With vdW-DF-C09, we obtain for Nb8Au (space group #139) a near-Fermi-level density of states (DOS, window half-width ≈ 0.2 eV) of 0.903 states/eV per atom.

With r2SCAN+rVV10, we obtain for CoNi2Ga (space group #123) a near-Fermi-level density of states (DOS, window half-width ≈ 0.2 eV) of 0.577 states/eV per atom, a mean magnitude of the group velocity on the Fermi surface of 2.875 10⁵ m/s, a DOS spin polarization near EF of -62.83 %, a largest local spin magnetic moment μ_spin of 1.781 μ_B and a local orbital moment on the most magnetic species of 0.074 μ_B.

Calculations on Sb6TeSe3 (space group #6) ((100) in-plane biaxial strain of +3.6%) with SOGGA yield a near-Fermi-level density of states (DOS, window half-width ≈ 0.2 eV) of 0.383 states/eV per atom, a strain energy Es of 16.14 meV atom⁻¹ and a mean in-plane normal stress in the tension-positive convention of 2.603 GPa.

Calculations on IrNi6Ag (space group #123) with r2SCAN+rVV10 yield a near-Fermi-level density of states (DOS, window half-width ≈ 0.2 eV) of 0.947 states/eV per atom, a DOS spin polarization near EF of -61.85 % and a largest local spin magnetic moment μ_spin of 0.935 μ_B.

Calculations on ScNiGa (space group #189) (+3% [1-100] uniaxial strain, lateral dimensions fixed) with PBEsol (remark: doubtful) yield a near-Fermi-level density of states (DOS, window half-width ≈ 0.2 eV) of 0.753 states/eV per atom and a strain energy Es of 7.166 meV atom⁻¹.

With HSE06, we obtain for WRu3CoSi5 (space group #99) ((001) in-plane biaxial strain of +1.2%) a near-Fermi-level density of states (DOS, window half-width ≈ 0.2 eV) of 0.391 states/eV per atom, a strain energy Es of 5.892 meV atom⁻¹ and a mean in-plane normal stress in the tension-positive convention of 6.060 GPa.

With HSE06, we obtain for Ru2Te3 (space group #148) a near-Fermi-level density of states (DOS, window half-width ≈ 0.2 eV) of 0.423 states/eV per atom.

With LDA, we obtain for TiTa5Ge3 (space group R3) a near-Fermi-level density of states (DOS, window half-width ≈ 0.2 eV) of 0.474 states/eV per atom.

Calculations on LaZn4 (space group #63) (+5.4% [001]/[100] shear strain) with SCAN+rVV10 yield a near-Fermi-level density of states (DOS, window half-width ≈ 0.2 eV) of 0.531 states/eV per atom.

Calculations on Ti2Cu3Ag3 (space group #25) ((001) in-plane biaxial strain of -1.2%) with LDA yield a near-Fermi-level density of states (DOS, window half-width ≈ 0.2 eV) of 0.722 states/eV per atom.

With PBEsol, we obtain for Pt3Au7 (space group #38) a near-Fermi-level density of states (DOS, window half-width ≈ 0.2 eV) of 0.509 states/eV per atom.

Calculations on NbRuFeIn (space group #216) ((001) in-plane biaxial strain of +3%) with vdW-DF yield a near-Fermi-level density of states (DOS, window half-width ≈ 0.2 eV) of 0.350 states/eV per atom, a mean magnitude of the group velocity on the Fermi surface of 1.750 10⁵ m/s, a strain energy Es of 25.45 meV atom⁻¹ and a mean in-plane normal stress in the tension-positive convention of 8.171 GPa.

With LAK, we obtain for MgYCu2 (space group P63/mmc) (at 20 GPa) a near-Fermi-level density of states (DOS, window half-width ≈ 0.2 eV) of 0.649 states/eV per atom.

With PBEsol, we obtain for BaMnAl6 (space group #123) a near-Fermi-level density of states (DOS, window half-width ≈ 0.2 eV) of 0.539 states/eV per atom, a DOS spin polarization near EF of -33.33 %, a largest local spin magnetic moment μ_spin of 2.541 μ_B, a magneto-crystalline anisotropy energy per atom (positive values indicate an easy axis) of -0.033 meV atom⁻¹, a magnetocrystalline anisotropy constant K (K > 0 for an easy axis) of -0.259 MJ/m³ and a local orbital moment on the most magnetic species of 0.021 μ_B.

Calculations on V3Ni (space group Pm-3n) (-1% uniaxial strain along [111]) with r2SCAN yield a near-Fermi-level density of states (DOS, window half-width ≈ 0.2 eV) of 1.369 states/eV per atom, a strain energy Es of 0.892 meV atom⁻¹ and a uniaxial stress (tension positive) of -2.244 GPa.

With LAK, we obtain for Ta3Sn (space group #223) a near-Fermi-level density of states (DOS, window half-width ≈ 0.2 eV) of 0.983 states/eV per atom.

With PBEsol+SOC, we obtain for FeTi2Ga2 (space group #127) a near-Fermi-level density of states (DOS, window half-width ≈ 0.2 eV) of 0.621 states/eV per atom, a largest local spin magnetic moment μ_spin of 1.576 μ_B and a largest magnitude of the atomic orbital moment μL of 0.046 μ_B.

With HISS, we obtain for URuSb2 (space group #129) a near-Fermi-level density of states (DOS, window half-width ≈ 0.2 eV) of 0.342 states/eV per atom, a DOS spin polarization near EF of -0.76 % and a largest local spin magnetic moment μ_spin of 1.925 μ_B.

With HSE06, we obtain for RhCo3C (space group #221) a near-Fermi-level density of states (DOS, window half-width ≈ 0.2 eV) of 0.267 states/eV per atom, a DOS spin polarization near EF of -36.06 % and a largest local spin magnetic moment μ_spin of 2.018 μ_B.

With OFR2, we obtain for LaSb (lanthanum antimonide) (space group #123) (keeping the PuSb lattice) a near-Fermi-level density of states (DOS, window half-width ≈ 0.2 eV) of 0.827 states/eV per atom and a mean magnitude of the group velocity on the Fermi surface of 3.375 10⁵ m/s.

With PBEsol, we obtain for UFeS3 (space group #63) (under uniaxial strain of +2.4% in the [001] direction) a near-Fermi-level density of states (DOS, window half-width ≈ 0.2 eV) of 1.401 states/eV per atom, a DOS spin polarization near EF of 88.90 %, a largest local spin magnetic moment μ_spin of 1.659 μ_B, a strain energy Es of 3.519 meV atom⁻¹ and a uniaxial stress (tension positive) of 2.753 GPa.

With PBEsol, we obtain for Ta5Mo (space group #65) (pressure: 16 GPa) a near-Fermi-level density of states (DOS, window half-width ≈ 0.2 eV) of 1.039 states/eV per atom.

With PBEsol, we obtain for ZrNb2Mn (space group #123) (under uniaxial strain of +1.5% in the [110] direction) a near-Fermi-level density of states (DOS, window half-width ≈ 0.2 eV) of 0.963 states/eV per atom, a mean magnitude of the group velocity on the Fermi surface of 3.657 10⁵ m/s, a strain energy Es of 0.273 meV atom⁻¹ and a uniaxial stress (tension positive) of 0.600 GPa.

With r2SCAN, we obtain for Lu4FeZn3 (space group #123) a near-Fermi-level density of states (DOS, window half-width ≈ 0.2 eV) of 0.610 states/eV per atom, a modulus of rigidity (Hill average) of 46.26 GPa, a Young's modulus E in the Hill approximation of 116.6 GPa, an elastic stiffness c11 of 133.0 GPa, an elastic stiffness c12 of 47.60 GPa and an elastic stiffness c13 of 63.31 GPa.

Calculations on B2Al2NP3 (space group #156) (under uniaxial strain of -1% in the [11-20] direction) with r2SCAN-L yield a near-Fermi-level density of states (DOS, window half-width ≈ 0.2 eV) of 0.052 states/eV per atom.

Calculations on CuZnSi2O6 (space group #156) with PBEsol+SOC yield a near-Fermi-level density of states (DOS, window half-width ≈ 0.2 eV) of 0.169 states/eV per atom, a largest local spin magnetic moment μ_spin of 0.617 μ_B and a largest magnitude of the atomic orbital moment μL of 0.079 μ_B.

With PBEsol, we obtain for Na2ScTiO4 (space group #10) ((001) in-plane biaxial strain of +1.6%) a near-Fermi-level density of states (DOS, window half-width ≈ 0.2 eV) of 0.381 states/eV per atom, a DOS spin polarization near EF of 85.01 %, a largest local spin magnetic moment μ_spin of 0.746 μ_B, a strain energy Es of 4.812 meV atom⁻¹ and a mean in-plane normal stress in the tension-positive convention of 4.506 GPa.

With HSE03+SOC, we obtain for ZrNi3Ge2Si2 (space group Pm) a near-Fermi-level density of states (DOS, window half-width ≈ 0.2 eV) of 0.289 states/eV per atom.

Calculations on Gd2B3C2 (space group Cmmm) with PBEsol+U yield a near-Fermi-level density of states (DOS, window half-width ≈ 0.2 eV) of 0.292 states/eV per atom, a DOS spin polarization near EF of -3.23 % and a largest local spin magnetic moment μ_spin of 6.915 μ_B.

With HSE06, we obtain for CaAuAs (space group #187) a near-Fermi-level density of states (DOS, window half-width ≈ 0.2 eV) of 0.172 states/eV per atom and a mean magnitude of the group velocity on the Fermi surface of 5.826 10⁵ m/s.

Calculations on La2CoLiC (space group #123) with optB88-vdW yield a near-Fermi-level density of states (DOS, window half-width ≈ 0.2 eV) of 0.610 states/eV per atom.

With PBEsol, we obtain for CaIrGaSn (space group #36) (pressure: 1 GPa) a near-Fermi-level density of states (DOS, window half-width ≈ 0.2 eV) of 0.476 states/eV per atom.